Simulation summary

Q: What does PET-OMAD-S (machine-learned potential) give for ordered Sn₀.₂₅Ge₀.₇₅O₂ (Cmmm, #65)?
A: The volume is 10.1 Å³/atom.

Q: What does optB88-vdW give for Ca₂SnSe₃ (P3̄m1, #164)?
A: The volume is 27.3 Å³/atom.

Task: estimate the PBEsol+D3(BJ) result for ordered Mg₁.₇₅Zn₀.₂₅Ge (P4̄3m, #215).
Answer: volume 20.2 Å³/atom

Task: estimate the PBEsol result for LaScN₂ (Cmmm, #65).
Answer: volume 14.7 Å³/atom